DFT-PBEsol run on CdMg5Te6 (space group P3m1) finished: calculated smallest direct gap = 1.675 eV
HLE16 run on Rb2MgCdF6 (space group Fm-3m), +1% biaxial strain in the (001) plane finished: calculated smallest direct gap = 6.951 eV